Task: estimate the GGA-PBEsol result for LaPt2Al2B (#123).
Answer: out-of-plane (c-axis) ρλ product 23.34 10⁻¹⁶ Ω m²

Task: estimate the GGA-PBEsol result for Sc2CH2 (#164) ((0001) biaxial strain, ε = +1%) (remark: without LO-TO splitting).
Answer: highest phonon wavenumber at q = 0 (without LO–TO splitting) 1142 1/cm

Task: estimate the r²SCAN+D3(BJ) result for Li2BiSbTe4 (#10).
Answer: formation enthalpy -0.56 eV per atom

Q: What does r²SCAN give for TiNi2Al (I4/mmm)?
A: The mean atomic volume is 12.5 A^3/atom.

Task: estimate the HSE03 result for PdMgSn (#216).
Answer: mean atomic volume 20.9 A^3/atom

Task: estimate the HSE result for MoVTe4 (P-6m2) (-4.5% uniaxial strain along [1-100]).
Answer: largest atomic spin magnetic moment 1.428 μ_B

Experiment gives Bi2GeO5 (orthorhombic, Cmc21) an optical gap of 3.35 eV (powder, nanostructure, from absorption edge near 370 nm, nanosheet microflowers, UV-vis diffuse reflectance).
Task: estimate the HSE12s result for Bi2GeO5 (#36) (under biaxial strain of +1.5% in the (100) plane, other dimensions fixed).
Answer: calculated minimum vertical band gap 3.925 eV

Task: estimate the GGA-PBEsol result for Y2Sb (#129).
Answer: elastic modulus C33 156.2 GPa, elastic modulus C44 34.74 GPa, direction-averaged ω_p 2.987 eV, ħω_p,ab 3.496 eV, c-axis Drude plasma frequency 1.524 eV and direction-averaged resistivity scaling figure of merit (ρ_0λ) 19.77 10⁻¹⁶ Ω m²

Task: estimate the HSE result for Mg2AgAlSe4 (#121).
Answer: elastic modulus C13 45.59 GPa, elastic modulus C33 64.33 GPa, elastic modulus C44 25.49 GPa, ν (Hill average) 0.345, polycrystalline longitudinal sound velocity 4.365 km/s and transverse sound velocity v_t of the polycrystalline aggregate 2.125 km/s

Task: estimate the DFT-LDA result for MnFeB2 (#44).
Answer: formation enthalpy -0.33 eV per atom

Q: What does GGA-PBEsol give for AuCd (#166) (fixed AuAg cell)?
A: The mean density of states in a window of roughly ±0.2 eV centred on E_F is 0.275 states/eV per atom and the average band velocity magnitude at E_F is 12.35 10⁵ m/s.

Q: What does r²SCAN give for V4InSnC2 (#187)?
A: The mean atomic volume is 13.3 A^3/atom.

Q: What does HSE give for Zr2RuZn (#123) (remark: without LO-TO splitting)?
A: The highest phonon wavenumber at q = 0 (without LO–TO splitting) is 237 1/cm.

Q: What does SCAN give for RuCuAl2 (#225)?
A: The formation enthalpy is -0.59 eV per atom.

Task: estimate the MACE-MPA-0 (machine-learned potential) result for BeCd3Se2Te2 (#42).
Answer: mean atomic volume 29.3 A^3/atom

Q: What does GGA-PBEsol give for dititanium nitride (Ti2N) (#59)?
A: The bulk modulus B_0 is 179 GPa.

Task: estimate the DFT-LDA result for Zr2Ta2Au (#139).
Answer: formation enthalpy -0.25 eV per atom

Q: What does GGA-PBEsol give for In2Al2AsBi3 (P3m1) (remark: without LO-TO splitting)?
A: The highest phonon wavenumber at q = 0 (without LO–TO splitting) is 328 1/cm.

Q: What does optB88-vdW give for WRh3 (#194)?
A: The mean density of states in a window of roughly ±0.4 eV centred on E_F is 0.716 states/eV per atom.

Q: What does GGA-PBEsol give for La3Cd (#221)?
A: The formation enthalpy is -0.14 eV per atom.

Q: What does PET-OMat-S (machine-learned potential) give for Cd3ZnSTe3 (Amm2)?
A: The bulk modulus B_0 is 38 GPa.

Q: What does r²SCAN give for BaBeSiO4 (#8)?
A: The formation enthalpy is -3.22 eV per atom.

Task: estimate the HSE result for MgIn2SnN4 (#121).
Answer: mean atomic volume 14.7 A^3/atom

Q: What does PET-MAD-S 1.6 (machine-learned potential) give for CaCuP (P63/mmc)?
A: The mean atomic volume is 18.3 A^3/atom.